DFT results

r2SCAN+rVV10 predicts that Li2In2SiSe6 in Cc has a net magnetic moment μ of 0.00 μB/atom.

r2SCAN gives CuSi31B16P16 in C2 (remark: the magnetic order is undecided) a net magnetic moment μ of 0.01 μB/atom.

r2SCAN predicts that L12 NbRu3 has a net magnetic moment μ of 0.00 μB/atom.

r2SCAN gives SnNbS2 in P63/mmc a net magnetic moment μ of 0.00 μB/atom.

r2SCAN+rVV10 gives YCu in Pm-3m a net magnetic moment μ of 0.00 μB/atom.

r2SCAN+U gives Hf2MoO6 in P-1 (remark: the magnetic order is undecided) a net magnetic moment μ of 0.22 μB/atom.

r2SCAN predicts that ZrPd2 in I4/mmm has a net magnetic moment μ of 0.00 μB/atom.

r2SCAN+U gives BiTiNbO6 in P1 a net magnetic moment μ of 0.00 μB/atom.

r2SCAN predicts that La4Ni3Rh in Pmm2 has a net magnetic moment μ of 0.00 μB/atom.

r2SCAN+rVV10 predicts that In36ReTe17Se18 in P3m1 has a net magnetic moment μ of 0.00 μB/atom.

r2SCAN+rVV10 predicts that K6CdTe4 in P63mc has a net magnetic moment μ of 0.00 μB/atom.

r2SCAN gives Ba3Sc4O9 in R-3 a net magnetic moment μ of 0.00 μB/atom.

r2SCAN predicts that Ca48Ge7MoO64 in Fm-3m (remark: the magnetic order is undecided) has a net magnetic moment μ of 0.02 μB/atom.

r2SCAN+rVV10 predicts that KGe2N3 in Cmc21 has a net magnetic moment μ of 0.00 μB/atom.

r2SCAN predicts that CoPd in Cmcm has a net magnetic moment μ of 1.20 μB/atom. When CoPd (Fm-3m) is measured, the saturation moment per atom is 1.16 μB (extrapolated to 0 K and infinite field, magnetic induction).

PBEsol predicts that SrPdIn in Pnma has a net magnetic moment μ of 0.00 μB/atom.